Calculations on monoclinic BaNiN3 in C2/m with HSE06 with spin–orbit coupling yield an intrinsic Seebeck coefficient at 900 K with DOS scattering of 222 uV/K.
With HSE06 with spin–orbit coupling, we obtain for Ti2Pt2GaSb in I-42d an intrinsic Seebeck coefficient at 600 K with DOS scattering of -103 uV/K and an intrinsic Seebeck coefficient at 900 K with DOS scattering of -29 uV/K.
With HSE06 with spin–orbit coupling, we obtain for Ti2FePtSb2 in I-42d an intrinsic Seebeck coefficient at 900 K with DOS scattering of 544 uV/K.
With HSE06 with spin–orbit coupling, we obtain for Cu2HgGeSe2S2 in Fmm2 an intrinsic Seebeck coefficient at 600 K with DOS scattering of -673 uV/K and an intrinsic Seebeck coefficient at 900 K with DOS scattering of -436 uV/K.
Calculations on tetragonal BaZrN2 in P4/nmm with r2SCAN with spin–orbit coupling yield an intrinsic Seebeck coefficient at 600 K with DOS scattering of -958 uV/K.
Calculations on rhombohedral KZn4P3 in R-3m with r2SCAN with spin–orbit coupling (remark: The undoped crystal's own electrons and holes change the coefficient by 10 μV/K or more up to 10¹⁸ per cm³ at 600 K and up to 10¹⁹ at 900 K, and the second set's often at heavier doping and lower temperature too. Those values, of which some even have their sign reversed, hang on the gap, and on giving electrons and holes the same relaxation time. r2SCAN usually makes a gap too narrow. HSE06 gives these bands a gap of 1.17 eV) yield an intrinsic Seebeck coefficient at 900 K with DOS scattering of 2 uV/K.
With r2SCAN with spin–orbit coupling, we obtain for hexagonal Y3CuSiS7 in P63 an intrinsic Seebeck coefficient at 900 K with DOS scattering of -1053 uV/K.
Calculations on monoclinic Ba8In8O19 in Cm with r2SCAN with spin–orbit coupling (remark: The holes are so heavy that they may hop rather than move in bands, which the calculation assumes) yield an intrinsic Seebeck coefficient at 900 K with DOS scattering of -1017 uV/K.
Calculations on monoclinic Ba3SrCa2Te6 in C2/m with HSE06 with spin–orbit coupling yield an intrinsic Seebeck coefficient at 900 K with DOS scattering of -166 uV/K.
With r2SCAN with spin–orbit coupling, we obtain for α-Na2MgPb (remark: The undoped crystal's own electrons and holes change the coefficient by 10 μV/K or more up to 10²⁰ per cm³ at 300 K, up to 10²⁰ at 600 K and up to 10²⁰ at 900 K, and the second set's often at heavier doping and lower temperature too. Those values, of which some even have their sign reversed, hang on the overlap, and on giving electrons and holes the same relaxation time. r2SCAN can close a real gap. HSE06 gives these bands no gap) an intrinsic Seebeck coefficient at room temperature with DOS scattering of 2 uV/K and an intrinsic Seebeck coefficient at 600 K with DOS scattering of 1 uV/K.
Calculations on monoclinic IrSbSe4 in C2/m with r2SCAN with spin–orbit coupling (remark: The undoped crystal's own electrons and holes change the coefficient by 10 μV/K or more up to 10¹⁸ per cm³ at 600 K and up to 10¹⁹ at 900 K, and the second set's often at heavier doping and lower temperature too. Those values hang on the gap, and on giving electrons and holes the same relaxation time. r2SCAN usually makes a gap too narrow. HSE06 gives these bands a gap of 0.95 eV) yield an intrinsic Seebeck coefficient at room temperature with DOS scattering of -16 uV/K.
With r2SCAN with spin–orbit coupling, we obtain for tetragonal Ga2AlSb3 in I-4m2 (remark: The undoped crystal's own electrons and holes change the coefficient by 10 μV/K or more up to 10¹⁹ per cm³ at 900 K, and the second set's often at heavier doping and lower temperature too. Those values hang on the gap, and on giving electrons and holes the same relaxation time. r2SCAN usually makes a gap too narrow. HSE06 gives these bands a gap of 0.96 eV) an intrinsic Seebeck coefficient at room temperature with DOS scattering of -1040 uV/K.